Computed values

* ScSbSe2 (space group R-3m): r²SCAN+rVV10, with independent particles imaginary part of the film's refractive index at 248 nm 1.84, film refractive index at 248 nm 1.81